Simulation summary

bare monoclinic HfO2(-111), ordered monolayer of the thiol C12H26S (R-SH → RS* + H*, R = dodecyl, H* on a surface anion) by optB88-vdW on rev-vdW-DF2 geometries (remark: not checked against measurements; a small difference, which magnifies errors; at one density or more, protons moved, so the layer isn't quite the equation's product) => reaction energy per added molecule (on going from 2.29 to 4.58 per nm², negative if favourable) -2.2 eV
Hf(OMe)4 adsorbed on dried amorphous SiO2, with strained, exposed Si and 1.4 free OH per nm², coverage 0.69 per nm², intact by r2SCAN+rVV10 (remark: one small patch, and a learned potential made the glass; the surface is metastable, as it has a lower form; at best metastable, as a reacted form is lower in r2SCAN+rVV10) => deformation energy of the surface 2.35 eV, deformation energy of the adsorbate 1.29 eV, interaction energy of the deformed adsorbate and surface -6.69 eV, nonlocal dispersion term of the adsorption energy -0.50 eV
pristine (110) facet of InP, reaction PH2C(CH3)3(g) → PHC(CH3)3* + H* (dissociative adsorption; PHC(CH3)3 goes to the In atom and H to the P atom) at two bonded surface atoms (bare In and bare P), 1.47 nm² cell by rev-vdW-DF2//r2SCAN+rVV10 (remark: r2SCAN+rVV10 missed its lab check on barriers) => activation barrier (from the adsorbed state) 1.27 eV, transition-state energy (relative to the separated reactants) 0.23 eV, reverse barrier 1.04 eV
a-InGaZnO4 (low density, 4.75 g/cc), O atom (bonded to 2 In and 1 Ga; 3.36 Å from the defect) at an O vacancy holding one H (charge -1; as H on metal; the missing O was bonded to 2 In and 1 Ga; nearest metals Ga at 1.7 Å, In at 2.6 Å, Ga at 3.2 Å, Zn at 3.3 Å and In at 3.5 Å) by HSE06 on r2SCAN geometries (remark: such values missed their lab check; a learned potential made the glass; it may ionize in a larger cell; metals trap two of the electrons, and in HSE06 such forms are almost never as stable as charge +1; the sign means little, as η is near 1) => quadrupole coupling C_Q of ¹⁷O 4.35 MHz